Calculated properties

When Co6Ga5Ge [Cmmm] is calculated with HSE03, the magnetic moment is 0.4 Bohr magnetons per atom. When Pt substituting for Cu (9-fold site) in Zr3Cu4Ge2 [P31m] (1 in 12) is calculated with r2SCAN, the lattice parameter along the a axis is 6.444 angstrom, the c-axis length is 4.019 angstrom, the mean dopant–neighbour distance over the 9 closest atoms is 2.615 angstrom and the change in average atomic volume is 1.424 %. When intermetallic MgVRu₂ [P4/mmm, tetragonal] is calculated with TM (remark: doubtful: it includes the strain energy of another functional's geometry), the enthalpy of formation is -0.2 eV per atom. We ran r2SCAN on the (111) surface of VPd3 [Pm-3m] (8.9 Å film) (remark: doubtful) and found that its N(E) within ~0.2 eV of EF is 0.885 states/eV per atom and its spin polarization ratio near the Fermi energy is 46.78 %. When the (10-11) surface of Sc6TaO12 [R-3] (11.8 Å film) is calculated with GAM (remark: doubtful: it includes the strain energy of another functional's geometry), the surface energy per unit area is 1.1 J m-2. We ran PBEsol on a neutral missing Se atom in NaZnSeH [R3̄m, rhombohedral] (supercell size: 32 atoms) and found that its calculated maximum bandgap in the neighbourhood of the Fermi energy is 0.850 eV and its calculated ε(lowest unoccupied) − ε(highest occupied) is 0.850 eV. When YAgOSe(112̄0) surface [R3̄m, rhombohedral] (d_slab = 9.9 Å) is calculated with r²SCAN+rVV10, the IP is 5.2 eV. We ran rVV10 on a neutral Hf-on-Zr antisite (site 2 of 4) in HfZr4Se7Te3 [P3m1] (45-atom cell) and found that its N(E) within ~0.4 eV of EF is 0.257 states/eV per atom. We ran HSE06 on Br substituting for Te (site 1 of 4) in Cd7Se3Te4 [R3m] (1 in 12) and found that its calculated maximum bandgap in the neighbourhood of the Fermi energy is 0.640 eV and its calculated ε(lowest unoccupied) − ε(highest occupied) is 0.000 eV. We ran HSE06 on substitutional Br on the O site (next to 1 W) in wolframite-type magnesium tungsten oxide [P2/c, monoclinic] (sublattice concentration 1/16) (remark: doubtful: differences from other cells or methods may come from unequal k-meshes, smearings or other settings) and found that its largest atomic spin magnetic moment is 0.442 μ_B. We ran r2SCAN on a neutral missing La atom (next to 5 Ga and 2 Sn) in intermetallic La₄Ga₃Sn [Pmm2, orthorhombic] (supercell size: 32 atoms) and found that its mean outward NN displacement Δr around the defect is 0.066 angstrom and its largest host-atom relaxation distance is 0.222 angstrom. When substitutional Zn on the Ta site (6-fold site) in tantalum boride Ta₃B₂ [P4/mbm, tetragonal] (sublattice concentration 1/18) is calculated with HSE06, the substitution energy E_sub is 4.1 eV. We ran PBEsol on substitutional Ti on the Ge site in α-germanium monotelluride [R3m, rhombohedral] (sublattice concentration 1/16) and found that its total magnetic moment per cell is 1.97 μ_B and its largest atomic spin magnetic moment is 1.312 μ_B. When a (110) film of Ba3Ag5 (about 9 Å thick, with La for the outermost Ba) is calculated with mTASK, the E_vac − EF is 2.2 eV. When the rubidium potassium lithium arsenide RbKLiAs [P2₁/m, monoclinic] is calculated with HSE06, the me* is 0.19 m_e. When wurtzite cadmium(II) oxide(112̄0) surface (d_slab = 5.4 Å) is calculated with r2SCAN, the IP is 6.0 eV. When substitutional P on the S site (site 1 of 3) in WMo₃S₃Se₅ [Pm, monoclinic] (sublattice concentration 1/6) is calculated with rVV10, the substitution energy E_sub is 1.6 eV. We ran r2SCAN on intermetallic YRuSn₃(100) surface [I4mm, tetragonal] (d_slab = 4.7 Å) (remark: doubtful: the cells may differ in a second way, such as a distortion that only some of them made, so their differences needn't come from the stated change) and found that its geometric slab thickness excluding atomic radii is 4.018 angstrom and its shortest interatomic distance is 2.593 angstrom. When the hafnium manganese boride Hf₂MnB₂ [P4/mbm, tetragonal] is calculated with PBEsol, the calculated bandgap energy is 0.0 eV. We ran optB88-vdW on La₆P₅S [C2/m, monoclinic] (remark: doubtful: it includes the strain energy of another functional's geometry) and found that its enthalpy of formation is -1.8 eV per atom. When a neutral S vacancy (site 3 of 7) in W3VS7Se [Pm] (24-atom cell, from the pure elements) is calculated with MACE-MPA-0 (machine-learned potential) (remark: doubtful: it includes the strain energy of another functional's geometry), the E_form is 2.3 eV. We ran HSE12s+SOC on the (11-20) surface of RbLiHgF6 [P312] (8.1 Å film) and found that its calculated minimum direct energy gap is 0.524 eV. We ran SCAN+rVV10 on inverse Heusler Mn₂CoSb(110) surface (d_slab = 8.3 Å) and found that its magnetic moment is 2.2 Bohr magnetons per atom. When substitutional Fe on the Co site in intermetallic TiCoPdGa [F4̄3m, cubic] (sublattice concentration 1/8) is calculated with PBEsol+DMFT, the largest long-lived d-shell local moment in the paramagnetic state is 1.124 μ_B and the max. d-shell μ_inst is 1.982 μ_B.